[GW (G0W0@PBE)] GeSi3 (P3m1), +3% biaxial strain parallel to (0001): theoretical band gap = 0.62 eV